{"formula": "Ba8Mn8O21", "sg": "No. 6", "xc": "DFT-r2SCAN", "crystal density [g/cm^3]": 5.99, "E_compound − E_competing phases [meV/atom]": 0, "atomization energy per atom [eV atom⁻¹]": 5.35}
{"formula": "TaW4 (2 3 1) surface", "sg": "No. 87", "xc": "DFT-r2SCAN", "surface formation energy [J/m^2]": 3.8}
{"formula": "LaMgCu2 (11-20) surface", "sg": "No. 194", "xc": "DFT-r2SCAN", "work function [eV]": 3.3}
{"formula": "CuPdO2", "sg": "No. 53", "xc": "DFT-r2SCAN", "theoretical E_gap [eV]": 0.9}
{"formula": "Mn4Fe3Ga2 (0 1 -1) surface", "sg": "No. 2", "xc": "DFT-r2SCAN", "surface formation energy [J/m^2]": 1.7}
{"formula": "Hf3Tl (1 1 2) surface", "sg": "No. 139", "xc": "DFT-r2SCAN", "work function [eV]": 4.2}
{"formula": "PTe16Se7O56", "sg": "No. 8", "xc": "HSE06+D3", "crystal density [g/cm^3]": 4.92, "E_compound − E_competing phases [meV/atom]": 46}
{"formula": "Ba3Pt4Sb4", "sg": "No. 71", "xc": "r2SCAN+rVV10", "volume [Å3/atom]": 25}